DFT results

r2SCAN run on Mg and Hf co-doped wurtzite GaN (12.5% and 12.5% of cation sites, respectively), zero pressure, single Ga36Mg6Hf6N48 SQS realization, uniform (no nucleation or domain walls) switching through the layered hexagonal structure (remark: not checked against measurements) finished: ferroelectric switching energy barrier = 285.8 meV per formula unit, energy of the switched state relative to the initial state, with the dopant sites unchanged = -1.9 meV per formula unit, spontaneous polarization P_s (half the switched charge along c) = 123.0 μC cm⁻²
HSE06 on r2SCAN+rVV10 geometries run on ZrO2:Y (Pca2₁, 6.25% cation-site substitution, 1.56% of O sites vacant for charge balance), (001)-oriented film at +1% epitaxial strain, biaxial, one Zr30Y2O63 special quasirandom structure, uniform switching through the t-phase (remark: not checked against measurements; the tetragonal structure is no minimum here, so the path may pass by others) finished: ferroelectric switching energy barrier = 34.6 meV per formula unit
r2SCAN run on Hf0.5Zr0.5O2:La (Pca2₁, 6.25% cation-site substitution, 1.56% of O sites vacant for charge balance), film orientation (111), biaxial strain 0%, one Hf15Zr15La2O63 SQS, switching path: uniform, via Pbcm, oxygen through the cation planes (remark: not checked against measurements) finished: ferroelectric switching energy barrier = 147.7 meV per formula unit, energy of the switched state relative to the initial state, with the dopant sites unchanged = 6.0 meV per formula unit, spontaneous polarization P_s (half the switched charge along c) = 66.7 μC cm⁻²
LDA run on ZrO2 (polar orthorhombic, No. 29) doped with Lu and Ta on 12.5% and 12.5% of the cation sites respectively, zero stress, one Zr24Lu4Ta4O64 SQS supercell, coherent switching, oxygen moving across the cation planes, Pbcm pathway (remark: not checked against measurements) finished: ferroelectric switching energy barrier = 132.8 meV per formula unit, energy of the switched state relative to the initial state, with the dopant sites unchanged = -0.5 meV per formula unit, spontaneous polarization P_s (half the switched charge along c) = 66.1 μC cm⁻²
r2SCAN+rVV10 run on wurtzite Al0.67Sc0.33N with titanium substituted on 6.25% of cation sites and a compensating cation-vacancy concentration of 2.08% of cation sites, zero pressure, single Al28Sc16Ti3N48 SQS realization, uniform (no nucleation or domain walls) switching through the layered hexagonal structure (remark: not checked against measurements) finished: ferroelectric switching energy barrier = 42.7 meV per formula unit, energy of the switched state relative to the initial state, with the dopant sites unchanged = 10.1 meV per formula unit, spontaneous polarization P_s (half the switched charge along c) = 90.4 μC cm⁻²
HSE06 on r2SCAN+rVV10 geometries run on Sn-alloyed polar Pca2₁ ZrO2 with Sn on 25% of cation sites, stress-free, single Zr24Sn8O64 special quasirandom structure, collective polarization reversal through the nonpolar tetragonal intermediate (remark: not checked against measurements) finished: ferroelectric switching energy barrier = 38.6 meV per formula unit
r2SCAN+rVV10 run on Pca2₁ HfO2 with 3.12% Nb on cation sites and 1.56% N on anion sites, fully relaxed, one Hf31NbO63N SQS, lowest unconstrained polarization switching pathway found for 32 f.u. (remark: not checked against measurements) finished: ferroelectric switching energy barrier = 60.2 meV per formula unit
LDA run on wurtzite GaN with germanium substituted on 18.8% of cation sites and a compensating cation-vacancy concentration of 6.25% of cation sites, fully relaxed, one Ga36Ge9N48 SQS, lowest unconstrained polarization switching pathway found for 48 f.u. (remark: not checked against measurements) finished: ferroelectric switching energy barrier = 94.6 meV per formula unit
r2SCAN run on Hf0.5Zr0.5O2 (polar orthorhombic, No. 29) doped with Sc and Ta on 12.5% and 12.5% of the cation sites respectively, zero stress, one Hf12Zr12Sc4Ta4O64 SQS supercell, coherent switching, oxygen moving across the cation planes, Pbcm pathway (remark: not checked against measurements) finished: ferroelectric switching energy barrier = 152.5 meV per formula unit, energy of the switched state relative to the initial state, with the dopant sites unchanged = 0.8 meV per formula unit, spontaneous polarization P_s (half the switched charge along c) = 69.3 μC cm⁻²
r2SCAN+rVV10 run on wurtzite AlN with Sc on 41.7% of the cation sites, stress-free, one quasi-random Al28Sc20N48 cell, uniform polarization reversal through the layered hexagonal structure (remark: not checked against measurements; probably an upper bound) finished: ferroelectric switching energy barrier = 44.7 meV per formula unit
r2SCAN+rVV10 run on polar orthorhombic (Pca21) Hf0.5Zr0.5O2 with Ga on 6.25% of the cation sites and compensating vacancies on 1.56% of the O sites, (001) film at -2% biaxial strain, one quasi-random Hf15Zr15Ga2O63 cell, uniform polarization reversal through the tetragonal structure (remark: not checked against measurements) finished: ferroelectric switching energy barrier = 56.7 meV per formula unit, energy of the switched state relative to the initial state, with the dopant sites unchanged = 38.9 meV per formula unit, spontaneous polarization P_s (half the switched charge along c) = 52.4 μC cm⁻²
PBEsol run on GaN (wurtzite), B content 8.33% of cation sites, (0001) epitaxial film, biaxial strain of +3%, alloy modelled by one Ga44B4N48 SQS, spatially uniform P reversal passing through hexagonal BN-like layers (remark: not checked against measurements) finished: ferroelectric switching energy barrier = 372.7 meV per formula unit, energy of the switched state relative to the initial state, with the dopant sites unchanged = 0.0 meV per formula unit
r2SCAN run on AlN (wurtzite), Nd content 16.7% of cation sites, fully relaxed, one Al40Nd8N48 SQS, lowest unconstrained polarization switching pathway found for 48 f.u. (remark: not checked against measurements; the saddle is unconfirmed) finished: ferroelectric switching energy barrier = 56.9 meV per formula unit
r2SCAN run on wurtzite GaN with Ca on 8.33% of the cation sites and Zr on 8.33% of the cation sites, stress-free, one quasi-random Ga40Ca4Zr4N48 cell, lowest unconstrained path found for polarization reversal in 48 formula units (remark: not checked against measurements) finished: ferroelectric switching energy barrier = 87.5 meV per formula unit
HSE06 on r2SCAN+rVV10 geometries run on Si-alloyed polar Pca2₁ HfO2 with Si on 3.12% of cation sites, zero stress, one Hf31SiO64 SQS supercell, coherent switching, oxygen moving across the cation planes, Pbcm pathway (remark: not checked against measurements) finished: ferroelectric switching energy barrier = 209.4 meV per formula unit
r2SCAN run on HfO2:Sr (Pca2₁, 6.25% cation-site substitution, 3.12% of O sites vacant for charge balance), σ = 0, one Hf30Sr2O62 SQS supercell, coherent polarization reversal with polar/spacer layer exchange (remark: not checked against measurements) finished: ferroelectric switching energy barrier = 65.6 meV per formula unit, energy of the switched state relative to the initial state, with the dopant sites unchanged = 52.6 meV per formula unit, spontaneous polarization P_s (half the switched charge along c) = 41.1 μC cm⁻²
HSE06 on r2SCAN+rVV10 geometries run on wurtzite GaN with germanium substituted on 6.25% of cation sites and a compensating cation-vacancy concentration of 2.08% of cation sites, zero pressure, single Ga44Ge3N48 SQS realization, uniform (no nucleation or domain walls) switching through the layered hexagonal structure (remark: not checked against measurements) finished: ferroelectric switching energy barrier = 452.3 meV per formula unit
LDA run on wurtzite GaN with Lu on 8.33% of the cation sites, (0001) film at +2% biaxial strain, one quasi-random Ga44Lu4N48 cell, uniform polarization reversal through the layered hexagonal structure (remark: not checked against measurements) finished: ferroelectric switching energy barrier = 414.3 meV per formula unit, energy of the switched state relative to the initial state, with the dopant sites unchanged = 0.0 meV per formula unit, spontaneous polarization P_s (half the switched charge along c) = 122.8 μC cm⁻²
HSE06 on r2SCAN+rVV10 geometries run on Ca and Hf co-doped wurtzite AlN (16.7% and 16.7% of cation sites, respectively), fully relaxed, one Al32Ca8Hf8N48 SQS, lowest unconstrained polarization switching pathway found for 48 f.u. (remark: not checked against measurements) finished: ferroelectric switching energy barrier = 34.6 meV per formula unit
r2SCAN+rVV10 run on Hf/C co-substituted wurtzite AlN (8.33% of cation sites Hf, 8.33% of anion sites C), fully relaxed, one Al44Hf4C4N44 SQS, lowest unconstrained polarization switching pathway found for 48 f.u. (remark: not checked against measurements) finished: ferroelectric switching energy barrier = 86.6 meV per formula unit
HSE06 on r2SCAN+rVV10 geometries run on Hf0.5Zr0.5O2 (polar orthorhombic, No. 29) doped with Y and Ta on 6.25% and 6.25% of the cation sites respectively, zero stress, one Hf14Zr14Y2Ta2O64 SQS supercell, coherent switching, oxygen moving across the cation planes, Pbcm pathway (remark: not checked against measurements) finished: ferroelectric switching energy barrier = 175.3 meV per formula unit
LDA run on polar orthorhombic (Pca21) HfO2 with Lu on 6.25% of the cation sites and compensating vacancies on 1.56% of the O sites, stress-free, one quasi-random Hf30Lu2O63 cell, uniform polarization reversal through the tetragonal structure (remark: not checked against measurements; the tetragonal structure is distorted) finished: ferroelectric switching energy barrier = 61.2 meV per formula unit, energy of the switched state relative to the initial state, with the dopant sites unchanged = 10.3 meV per formula unit, spontaneous polarization P_s (half the switched charge along c) = 52.3 μC cm⁻²
r2SCAN run on GaN (wurtzite), Sc content 20.8% of cation sites, fully relaxed, one Ga38Sc10N48 SQS, lowest unconstrained polarization switching pathway found for 48 f.u. (remark: not checked against measurements) finished: ferroelectric switching energy barrier = 92.6 meV per formula unit
r2SCAN+rVV10 run on Hf0.5Zr0.5O2 (polar orthorhombic, No. 29) doped with Lu and Nb on 12.5% and 12.5% of the cation sites respectively, fully relaxed, one Hf12Zr12Lu4Nb4O64 SQS, lowest unconstrained polarization switching pathway found for 32 f.u. (remark: not checked against measurements) finished: ferroelectric switching energy barrier = 33.6 meV per formula unit
LDA run on Ca and Si co-doped wurtzite AlN (8.33% and 8.33% of cation sites, respectively), (0001) film, in-plane biaxial strain +3%, a single quasi-random Al40Ca4Si4N48 configuration, best (lowest) unconstrained path found for reversing P in 48 f.u. (remark: not checked against measurements) finished: ferroelectric switching energy barrier = 67.4 meV per formula unit
r2SCAN run on polar orthorhombic (Pca21) Hf0.5Zr0.5O2 with Ce on 18.8% of the cation sites, stress-free, one quasi-random Hf13Zr13Ce6O64 cell, lowest unconstrained path found for polarization reversal in 32 formula units (remark: not checked against measurements) finished: ferroelectric switching energy barrier = 19.7 meV per formula unit
HSE06 on r2SCAN+rVV10 geometries run on Ca/O co-substituted wurtzite AlN (4.17% of cation sites Ca, 4.17% of anion sites O), fully relaxed, one Al46Ca2N46O2 SQS, lowest unconstrained polarization switching pathway found for 48 f.u. (remark: not checked against measurements) finished: ferroelectric switching energy barrier = 79.8 meV per formula unit
HSE06 on r2SCAN+rVV10 geometries run on polar orthorhombic (Pca21) HfO2, (011) film at -2% biaxial strain, uniform polarization reversal with oxygen crossing the cation planes, through Pbcm (remark: not checked against measurements) finished: ferroelectric switching energy barrier = 189.2 meV per formula unit
r2SCAN run on polar orthorhombic (Pca2_1) Hf0.5Zr0.5O2, Y on 6.25% of cation sites, Ge on 3.12% of cation sites, compensating O vacancies on 1.56% of O sites, zero stress, one Zr15Hf14Y2GeO63 SQS supercell, coherent switching, oxygen moving across the cation planes, Pbcm pathway (remark: not checked against measurements) finished: ferroelectric switching energy barrier = 152.9 meV per formula unit, energy of the switched state relative to the initial state, with the dopant sites unchanged = 9.3 meV per formula unit, spontaneous polarization P_s (half the switched charge along c) = 70.5 μC cm⁻²
r2SCAN+rVV10 run on wurtzite GaN with titanium substituted on 12.5% of cation sites and a compensating cation-vacancy concentration of 4.17% of cation sites, fully relaxed, one Ga40Ti6N48 SQS, lowest unconstrained polarization switching pathway found for 48 f.u. (remark: not checked against measurements) finished: ferroelectric switching energy barrier = 106.2 meV per formula unit
r2SCAN run on ZrO2:Pb (Pca2₁, 3.12% cation-site substitution, 1.56% of O sites vacant for charge balance), zero stress, one Zr31PbO63 SQS supercell, coherent switching, oxygen moving across the cation planes, Pbcm pathway (remark: not checked against measurements) finished: ferroelectric switching energy barrier = 136.0 meV per formula unit, energy of the switched state relative to the initial state, with the dopant sites unchanged = 0.0 meV per formula unit, spontaneous polarization P_s (half the switched charge along c) = 66.2 μC cm⁻²
r2SCAN+rVV10 run on polar orthorhombic (Pca21) ZrO2 with Sc on 6.25% of the cation sites and compensating vacancies on 1.56% of the O sites, (001) film at 0% biaxial strain, one quasi-random Zr30Sc2O63 cell, uniform polarization reversal through the tetragonal structure (remark: not checked against measurements) finished: ferroelectric switching energy barrier = 31.9 meV per formula unit, energy of the switched state relative to the initial state, with the dopant sites unchanged = 4.4 meV per formula unit, spontaneous polarization P_s (half the switched charge along c) = 49.6 μC cm⁻²